Simulation summary

free-standing (101) slab of tetragonal (P42/nmc) ZrO$_{2}$ with 5 cation layers, indexed on a 3.6 × 3.6 × 5.2 Å cell, at -3% biaxial strain, bare / PBEsol on r2SCAN+rVV10 geometries (remark: not checked against measurements) / surface energy (mean of both faces, relative to the equally strained crystal) 1.0 J/m2 / energy relative to the bulk monoclinic (P21/c) phase without strain 370.7 meV per cation / energy of the equally strained crystal that it was cut from relative to the bulk monoclinic (P21/c) phase without strain 90.8 meV per cation / magnitude of the difference between its faces' vacuum levels 0.01 eV
oxygen vacancy with incorporated hydrogen near the interface between amorphous SiO$_{2}$ and the amorphous InGaZnO$_{4}$ beneath it, 6.3 Å into the amorphous InGaZnO4 from interface 2 / r²SCAN (remark: one site in one model; the passivant doesn't stay bonded at the defect; this method missed its lab check) / O-H bond length (charge state +3) 0.968 Å / harmonic O-H stretch wavenumber (charge state +3) 3700 cm-1 / anharmonic O-H stretch wavenumber (charge state +3) 3516 cm-1 / harmonic O-D stretch wavenumber (charge state +3) 2694 cm-1 / anharmonic O-D stretch wavenumber (charge state +3) 2596 cm-1